Calculated properties

compound & space group & system & theory & remark & result \\
\hline
4H-silicon carbide & - & vanadium atom occupying a Si lattice site adjacent to an interstitial F atom, most stable geometry for each charge state & HSE06 & not checked against measurements & minimum principal component of the elastic dipole tensor for q = 0 (positive = expansive) 13.7 eV; middle principal value of the elastic dipole tensor P$_{ij}$ at q = 0 (positive = expands the crystal) 14.6 eV; largest principal value of the elastic dipole tensor in charge state 0 (positive for lattice expansion) 16.3 eV \\
unsupported monolayer h-BN & - & one impact of a neutral 5 eV H atom, normal incidence on a 0 K slab, aimed 0.1 Å off the highest B, the path missing an B at the top by 0.10 Å and an N at the top by 1.38 Å, z measured downward from the host's highest atom, negative above it & r2SCAN molecular dynamics & one trajectory, not a mean & instantaneous separation r between the projectile and its nearest neighbour at 0.3 fs 2.81 Å; instantaneous separation r between the projectile and its nearest neighbour at 2.3 fs 2.18 Å; instantaneous separation r between the projectile and its nearest neighbour at 4.4 fs 1.55 Å; instantaneous separation r between the projectile and its nearest neighbour at 7 fs 0.86 Å; instantaneous separation r between the projectile and its nearest neighbour at 7.4 fs 0.83 Å; instantaneous separation r between the projectile and its nearest neighbour at 10.5 fs 1.48 Å \\
hydroxylated monoclinic ZrO2(001), with 7.5 bridging OH per nm² & - & surface O atom (bonded to 2 Zr, and to Hf of the adsorbate; 0.7 Å below the adsorbate-free surface's top heavy atom) beside the adsorbed product of the step O-Hf(NEtMe)3* + H2O → O-Hf(NEtMe)2(OH)* + HNEtMe (earlier: Hf(NEtMe)4 binds at O-H and loses NEtMe as HNEtMe), coverage 0.93 per nm² & PBEsol ΔSCF on r2SCAN+rVV10 geometries & its lab check passed, but had no case like this; the product may have lower forms & O 1s BE (vs. E$_{vac}$ of the adsorbate-free surface, one-point calibration to experiment) 534.70 eV; E$_B$(O 1s) − E$_B$(substrate O 1s) -0.43 eV \\
dissociation step Al(C5H7O2)* → Al* + C5H7O2* (C5H7O2 = acetylacetonate) on Rh(100) & - & acac: acetylacetonate & r2SCAN+rVV10//rev-vdW-DF2 & the same calculation in rev-vdW-DF2 missed its lab check; DFT didn't follow the whole path & reaction barrier measured from the adsorbed reactant 1.28 eV \\
anatase-type TiO$_2$ with Ti-site co-doping by 2 La and 1 W per 16 formula units & - & most stable arrangement identified, P1 cell fully relaxed at 0 GPa, ideal anatase axis convention with a ≤ b & PBEsol & not checked against measurements & unit-cell edge length a 3.766 Å; b 3.848 Å; unit-cell edge length c 10.326 Å; unit-cell volume per formula unit (V/Z) 37.41 Å³; maximum deviation of the cell angles from 90° 0.5 deg \\
SiMe3(NMe2) adsorbed on chlorinated α-Al2O3(0001), with 5.1 terminal Cl and 5.1 bridging OH per nm² & - & coverage 0.73 per nm², intact & RPBE-D3//r2SCAN+rVV10 & not checked against measurements & E$_{ads}$ (negative for stable adsorption) -0.34 eV \\
ZnTe & F-43m & Ni on Zn's site, in its lowest form at each charge & r²SCAN & not checked against measurements & relaxation volume for q = -1, E$_F$ at the VBM -10.1 Å³; relaxation volume for q = -1, E$_F$ at the CBM -26.2 Å³; rate of change of the formation energy with equibiaxial tensile strain in (001), charge -1, Fermi level at the top of the valence band 29 meV/%; dE_f/dε for uniaxial stress ∥ [110] (ε > 0 in tension, q = -1, E$_F$ = E$_{VBM}$, min. over orientations) 6 meV/%; strain coefficient of the formation energy (tension positive) for uniaxial loading along [110] with free lateral relaxation, most positive over orientations, charge -1, Fermi level at E$_V$ 22 meV/% \\
baddeleyite-type hafnia & - & $\mathrm{La_{Hf}}$–$\mathrm{Sn_{Hf}}$ complex, charge 0, spin 1/2, about C1 symmetry, nucleus: Hf with 7 O at 2.02 to 2.30 Å, 2.16 Å from the atom with the most spin & r2SCAN on HSE06 geometries & - & spin density integrated over the atom's Voronoi cell -0.002 electrons \\
orthorhombic antimony triselenide & No. 62 & point defect $\mathrm{P_{Se}}$, Wyckoff 4c, CN = 3 (Sb), d$_{avg}$ = 2.87 Å & r2SCAN+rVV10 & - & nearest-neighbor P-Se distance (charge state +1) 2.31 Å; distance of the P atom from the lattice site, charge +1 0.72 Å \\
the reaction Cu(hfac)(cod)* → Cu(cyclo[CCH2CH2CHCHCH2CH2CH])(hfac)* + H* on Al-terminated θ-CuAl2(001) precovered with 1.6 CH3CH(CH2)CH3 per nm² & - & 1.83 nm² cell, cod: 1,5-cyclooctadiene, hfac: hexafluoroacetylacetonate & RPBE//rev-vdW-DF2 & the layer has a lower arrangement that the search missed; the barrier may be too high, as the path starts above the reactants' lowest state; the barrier may be too low, as DFT didn't follow the whole path & TS energy vs. gas-phase reactant 0.59 eV \\
beta-gallium(III) oxide & No. 12 & $\mathrm{Be_{Ga}}$–$\mathrm{In_{Ga}}$ complex, charge -1, on the Ga site with 4 O at 1.84 to 1.87 Å and the Ga site with 6 O at 1.94 to 2.07 Å, atom: Be with 4 O at 1.65 to 1.80 Å, part of the defect & r2SCAN ΔSCF & such values missed their lab check, which had only other elements & Be 1s BE shift referenced to the beryllium-on-gallium defect with charge -1 -0.07 eV \\
Cu2Al3 & P-3m1 & free-standing 0.99 nm diameter [10-10] nanowire, 38 atoms per repeat, as Al22Cu16 & RPBE on rescaled r2SCAN geometries & run without spin, though it may be magnetic & density of states at the Fermi level 0.713 states/(eV atom) \\
lone V adatom on pristine Si(100) (asymmetric dimers, p(2×2) periodicity) & - & - & HSE06+D3(BJ)//r2SCAN+rVV10 & the same calculation in r2SCAN+rVV10 missed its lab check on metal adatoms; the adatom is metastable, as it's lower once it enters or rearranges the surface; it lies within the top layers, so is no ordinary adatom; D3's coefficients switch near this geometry; functionals disagree on its spin & energy change on adsorbing an isolated atom on the surface (negative if bound) -3.461 eV \\
reaction Mo((CH3)3CN)2(N(CH3)2)2* → Mo((CH3)3CN)(N(CH3)2)2* + (CH3)3CN* on Mo(321) precovered with 1.8 (CH3)3CN per nm² & - & A = 1.67 nm² & r2SCAN+rVV10//rev-vdW-DF2 & the same calculation in rev-vdW-DF2 missed its lab check on clean surfaces' barriers; the clean surface's value is doubtful & E$_{TS}$(covered) − E$_{TS}$(clean), both relative to the gas phase 1.61 eV \\
shorted Hf$_{0.5}$Zr$_{0.5}$O$_2$ FeCAP (Pca21 phase, (001) orientation) with RuAl(110) on both sides & - & 8 cation planes thick, ordered, RuAl in the CsCl structure strained to the film, abrupt single-domain, cubic fluorite reference for P, 1/2 F excess per outermost cation at the top interface, P oriented toward the top interface & PBEsol on r2SCAN+rVV10 geometries & not checked against measurements; includes any change in the interface's reconstruction & energy change from the stoichiometric interface (relative to F2 at 0 K, uncorrected) -3.96 eV per F added \\
F segregant at the N-terminated Cu(111)/WC-type TaN(0001) coincidence interface & - & areal solute density 1/0.66 nm⁻², commensurate 4:3 surface cells, θ = 30°, ε(TaN) = -0.6%, -0.6% & r²SCAN & this method missed its lab check; an idealized interface, with no sites tried inside the TaN; the fracture surfaces are metastable; the host has moments that may be an artifact & ΔW$_{sep}$ per solute atom (Rice-Wang), solute on the TaN fracture surface, negative for embrittlement -4.33 eV; change in work of separation per unit area, solute on the TaN fracture surface -1.04 J/m2 \\
GaN(0001) with 75% OH and 25% H$_2$O on the top-layer Ga sites & - & C atom (in C5H16NSi, which has no bond to the surface; bonded to 3 H and N; one of 2 alike) of reacted SiMe3(NMe2) (turned into C5H16NSi (with H from the slab, with no bond to the surface)), adsorbate coverage of 0.95 per nm² & r2SCAN+rVV10 & the slab has an unscreened polarization field; the surface is metastable, as it has a lower form; other products may be lower & length of the C–H bond 1.09 Å; length of the C–N bond 1.49 Å; vertical distance above the highest heavy atom of the adsorbate-free surface 2.6 Å \\
ZnInGaO4 & R3m & As on O's site, ordered model, (1 Ga + 3 Zn)-coordinated O site, charge -1, no free-carrier scattering, averaged over directions & HSE06 (partly with r2SCAN force constants) + T-matrix and Boltzmann transport & the same calculation in r2SCAN missed its lab check on dopants that give free carriers; the defect's scattering is probably a little low; the change in the bonds probably reaches beyond the atoms calculated; the real, disordered material conducts heat much less well & n$_{defect}$ for a 10% reduction in κ$_L$ at 300 K 1.5e+19 per cm³; n$_{defect}$ for a 50% reduction in κ$_L$ at 300 K 4.2e+20 per cm³ \\
the gas-phase ion-pair formation e⁻ + GaMe3(thf) → GaMe3⁻ + THF⁺ + e⁻ & - & thf: tetrahydrofuran & r2SCAN-D4//ωB97X-D3(BJ) & not checked against measurements & thermochemical threshold at 0 K 9.59 eV \\
amorphous In-Ga-Zn-O (In:Ga:Zn = 1:1:2) & - & O atom (bonded to 1 Ga and 2 Zn; 3.10 Å from the defect) at an O vacancy with one H 3.4 Å away (charge -1; as H on metal; the missing O was bonded to 1 Ga and 3 Zn; the metals nearest to the vacant site are Zn at 1.5 Å, Ga at 1.6 Å, Zn at 2.8 Å, Zn at 3.3 Å and Zn at 3.4 Å) & HSE06 on r2SCAN geometries & such values missed their lab check; a learned potential made the glass; metals trap two of the electrons, and in HSE06 such forms are almost never as stable as charge +1 & nuclear quadrupole coupling constant C_Q of ¹⁷O 5.33 MHz \\
CuAu-I ordered InGaAs$_2$ & No. 115 & point defect $\mathrm{Pd_{Ga}}$, In and Ga in alternate (001) planes (the real alloy is mostly random), charge -1, atom: As with 1 Ga at 2.42 Å, 1 Pd at 2.47 Å and 2 In at 2.62 Å, 2.5 Å from the defect & r2SCAN ΔSCF & such values missed their lab check; one k-point can split like atoms by about 0.3 eV & binding-energy shift of the As 3d photoemission peak from its position in the defect-free material -0.51 eV; As 3d BE shift due to initial-state effects, relative to the perfect lattice -0.34 eV; final-state contribution to the As 3d core-level shift relative to the perfect crystal -0.17 eV \\
CoF$_2$ (110) & - & reaction Co* + 2 F* + CH4(g) → Co vacancy + CoF(CH3)(g) + HF(g) at a top Co atom (originally bonded to 5 F), cell area 1.25 nm² & rev-vdW-DF2//r2SCAN+rVV10 & r2SCAN+rVV10 missed its lab check on which materials etch; its electronic state is in doubt & overall reaction energy, normalized per atom removed 4.67 eV \\
gaseous TaFCl4 & - & name: tetrachlorofluorotantalum & CCSD(T)//ωB97X-D3(BJ) & not checked against measurements & vertical ionization energy 11.55 eV; adiabatic ionization energy (AIE) 10.55 eV; electron affinity (vertical) 1.84 eV; AEA 2.51 eV; anion VDE 2.81 eV \\
HZO (HfZrO$_4$) & No. 2 & point defect $\mathrm{W_{Zr}}$, ordered phase of the alloy & G0W0@r2SCAN + r2SCAN relaxation energies & spin-orbit coupling matters here, and is left out; less sure for a partly filled d or f shell; a charge may not be stable; an unsure finite-size correction; the carriers may be the host's own; the host's gap may be too narrow; not converged with the cell's size; not checked against measurements & E(3-/4-) - E$_{VBM}$ 5.44 eV \\
wurtzite AlN & P63mc & interstitial N, net spin 2 μB at charge +1 and 1 μB at charge 0 & r²SCAN & such values missed their lab check & spectral width of the emission at T = 0 K (e⁻ capture, initial q = +1) 0.53 eV \\
cubic yttria & No. 206 & $\mathrm{Al_{Y}}$–$\mathrm{N_{O}}$ complex, charge +3, C1 symmetry, local vibrational mode: the highest of 6 & HSE06 at r2SCAN's lattice & its lab check passed, but had no case like this & harm. freq. 954 cm⁻¹ \\
amorphous indium zinc oxide with an atomic In:Zn ratio of 1:5 & - & Zn atom (bonded to 4 O; 2.44 Å from the defect) at interstitial H (charge +1; as a hydroxyl; nearest metals Zn at 2.2 Å, Zn at 2.4 Å, Zn at 2.4 Å, Zn at 2.7 Å and In at 2.7 Å) & r²SCAN & not checked against measurements; a learned potential made the glass; includes a lasting rearrangement of the glass; without the cell's charged background, about 0.2 eV higher per unit of positive charge; with the core hole its sign may differ & initial-state zinc 1s core-electron binding energy minus its mean value in the film without defects 0.39 eV; initial-state chemical shift of the Zn 1s XPS binding energy from the same atom's defect-free value 0.15 eV \\
amorphous In-Ga-Zn-O (In:Ga:Zn = 4:2:3) & - & Zn atom (bonded to 4 O; 2.69 Å from the defect) at an O vacancy holding one H (charge -1; as H on metal; the missing O was bonded to 2 In and 2 Zn; nearest metals In at 1.7 Å, In at 2.1 Å, Zn at 2.3 Å, Zn at 2.3 Å and In at 3.2 Å) & r²SCAN & such values missed their lab check; a learned potential made the glass; metals trap two of the electrons, and in HSE06 such forms are almost never as stable as charge +1 & ⁶⁷Zn quadrupolar coupling constant C_Q 26.1 MHz; quadrupolar asymmetry parameter η$_Q$ 0.67 \\
γ-InSe (R3m) with Cd on 6.25% of the In sites (1.1×10²¹ cm⁻³) & - & bulk layered crystal, periodic array of neutral dopants, site beside 3 Se and 1 In (in its layer's lower half, along z), at the undoped r2SCAN+rVV10 lattice, site symmetry 3m, no spin-orbit coupling & r2SCAN on r2SCAN+rVV10 geometries & not checked against measurements; another form is close in energy, and other methods may prefer it & rms hole–defect scattering matrix element of the dopant multiplied by supercell volume Ω, for q = 0.37 Å⁻¹ at 0.61 eV from the valence band maximum 170 eV Å³ \\
zinc(II) oxide (ZnO) & - & point defect $\mathrm{Te_{O}}$, total spin moment of 1 μB in the +1 charge state and 0 μB in the 0 charge state & DD-r2SCAN & - & E(+/0) - E$_{VBM}$ 1.29 eV; E$_{CBM}$ - E(+/0) 2.06 eV \\
an O vacancy near the interface of amorphous ZrO2 on amorphous Al2O3 & - & 0.6 Å into the amorphous ZrO2 from interface 1 & HISS & one site in one model; shallow levels aren't counted; a lower structure may be missing & lowest-formation-energy charge state with the Fermi level at the valence band edge of amorphous ZrO$_2$ 2 e; most stable charge state when E$_F$ lies at the CBM of a-ZrO$_2$ 0.00 e \\
Pca2₁ HfO$_2$ with Al on 6.25% and Mo on 3.12% of the cation sites & - & at zero stress, single quasirandom Hf$_{29}$Al$_2$MoO$_{64}$ supercell without domain walls, tensor axes: 1 long axis, 3 along P (P = 0 in fluorite) & LDA & not checked against measurements; uncertain, as one strain is very soft & piezoelectric coefficient d$_{33}$ -2.6 pm/V; piezoelectric coefficient d$_{31}$ -3.8 pm/V; piezoelectric coefficient d$_{32}$ -1.9 pm/V; piezoelectric coefficient d$_{15}$ -3.6 pm/V; piezoelectric coefficient d$_{24}$ 8.9 pm/V \\